Computed values

| compound | method | remark | reaction energy with each species adsorbed separately [eV] |
|---|---|---|---|
| MoO(OH)Cl2* → MoO2Cl2* + H* on Mo(110) | r2SCAN+rVV10//rev-vdW-DF2 | this method puts whole depositions too far uphill | -1.07 |
| surface reaction CH3C(CH2)C(CH3)CH2O(ads) + O(ads) → CH3C(CH2)C(CH3)CHO(ads) + OH(ads) on Ru(10-15) | optB88-vdW//rev-vdW-DF2 | not checked against measurements | -0.32 |